Computed values

We ran DLPNO-CCSD(T)/CBS//B3LYP-D4 plus ωB97M-V/SMD solvation on the aqueous cleavage of the Si-Si bond of SiHF2-SiH3 (a cluster model of silicon) by HF2⁻ with NH4⁺ (3 further explicit waters, etchant at 1 mol/L, its parts already together, associative path) (remark: this method missed its lab check) and found that its free energy of the third intermediate, with the bond cleaved and a new group attached to the centre, with respect to the isolated reactants at 25 °C is 43.6 kJ/mol and its relative Gibbs energy of the post-reaction complex (25 °C, separated reactants as zero) is -142.9 kJ/mol.
We ran PBE0-D3(BJ)/SMD//B3LYP-D4 on the H2F3⁻-induced splitting of the Si–N bond of the water-solvated silicon nitride cluster Si(NHSiH3)(NH2)2-NHSiH3 (3 additional explicit water molecules, 1 M etchant, associative mechanism) (remark: this method missed its lab check) and found that its free energy of adduct intermediate IM3 with respect to the isolated reactants at 25 °C is -53.3 kJ/mol, its ΔG of adduct intermediate IM4 with respect to the separate reactants at 25 °C is -29.5 kJ/mol, its Gibbs energy change from the isolated reactants to the fifth transition state (H transfer) at 25 °C is -24.3 kJ/mol, its G(fifth intermediate, adduct) − G(separated reactants) at 25 °C is -28.1 kJ/mol, its Gibbs energy of the sixth activated complex (Si-N cleavage) minus the summed Gibbs energies of the isolated reactants at 25 °C is -18.8 kJ/mol and its relative Gibbs energy of the post-reaction complex (25 °C, separated reactants as zero) is -70.1 kJ/mol.